Al3 Zr2 (space group Fdd2) was studied in r2SCAN meta-GGA, where its elongation of the equilibrium shape equals 1.04, its flatness of the equilibrium shape equals 1.03, its share of the equilibrium shape on its main form of face equals 27.2 %, its mean surface energy of the equilibrium shape equals 1.88 J/m², its formation energy of a 5 nm particle equals -0.303 eV per atom and its sphericity of the equilibrium shape equals 0.97.

Within r2SCAN+rVV10, P1 Si2 Sr5 (space group I4/mcm) (remark: with most of the surface rearranged) is found to have an elongation of the equilibrium shape of 1, a flatness of the equilibrium shape of 1.27, a share of the equilibrium shape on its main form of face of 49 %, a mean surface energy of the equilibrium shape of 0.70 J/m², a formation energy of a 5 nm particle of -0.540 eV per atom and a sphericity of the equilibrium shape of 0.94.

CoNi2 (space group Immm) was studied in r2SCAN meta-GGA, where its elongation of the equilibrium shape equals 1.02, its flatness of the equilibrium shape equals 1, its mean surface energy of the equilibrium shape equals 2.40 J/m², its formation energy of a 5 nm particle equals 0.192 eV per atom and its sphericity of the equilibrium shape equals 0.93.

Ba4 Nb3 O10 (space group I4/mmm) was studied in r2SCAN meta-GGA, where its elongation of the equilibrium shape equals 1, its flatness of the equilibrium shape equals 2.24, its share of the equilibrium shape on its main form of face equals 54 %, its mean surface energy of the equilibrium shape equals 0.816 J/m², its formation energy of a 5 nm particle equals -2.969 eV per atom and its sphericity of the equilibrium shape equals 0.80.

Within r2SCAN+rVV10, Y6SbS4 (space group Cmcm) is found to have an elongation of the equilibrium shape of 1.08, a flatness of the equilibrium shape of 1.04, a share of the equilibrium shape on its main form of face of 47 %, a mean surface energy of the equilibrium shape of 1.03 J/m², a formation energy of a 5 nm particle of -1.747 eV per atom and a sphericity of the equilibrium shape of 0.90.

La2 O1 (space group P4/mmm) was studied in r2SCAN meta-GGA, where its elongation of the equilibrium shape equals 1.11, its flatness of the equilibrium shape equals 1, its share of the equilibrium shape on its main form of face equals 32 %, its mean surface energy of the equilibrium shape equals 0.78 J/m², its formation energy of a 5 nm particle equals -1.863 eV per atom and its sphericity of the equilibrium shape equals 0.94.

Within r2SCAN+rVV10, La3Zn9Al2 (space group Immm) is found to have an elongation of the equilibrium shape of 1.01, a flatness of the equilibrium shape of 1.067, a share of the equilibrium shape on its main form of face of 36 %, a mean surface energy of the equilibrium shape of 1.22 J/m², a formation energy of a 5 nm particle of -0.179 eV per atom and a sphericity of the equilibrium shape of 0.96.

Bi3 La5 (space group P6_3/mcm) was studied in r2SCAN+rVV10, where its elongation of the equilibrium shape equals 1, its flatness of the equilibrium shape equals 1.083, its share of the equilibrium shape on its main form of face equals 33 %, its mean surface energy of the equilibrium shape equals 0.92 J/m², its formation energy of a 5 nm particle equals -0.769 eV per atom and its sphericity of the equilibrium shape equals 0.96.